{"compound": "sodium ferrate(VI)", "space_group": "Cmcm", "system": "-2.4% (001) biaxial strain", "method": "PET-OMat-S (machine-learned potential)", "lowest optical-branch frequency at the BZ center (negative for an imaginary mode) [1/cm]": 37.41}
{"compound": "magnesium metastannate", "space_group": "R3c", "system": "-3% strain along [0001], no Poisson relaxation", "method": "rigid-ion Morse (force field)", "lowest optical-branch frequency at the BZ center (negative for an imaginary mode) [1/cm]": 198.6}
{"compound": "Ti2NbVSi4", "space_group": "Pmmm", "method": "PET-MAD-S 1.6 (machine-learned potential)", "lowest optical-branch frequency at the BZ center (negative for an imaginary mode) [1/cm]": -47.39}
{"compound": "NbWTe4", "system": "sheet, +3% biaxial strain in its plane", "method": "PBE", "lowest optical-branch frequency at the BZ center (negative for an imaginary mode) [1/cm]": 65.94}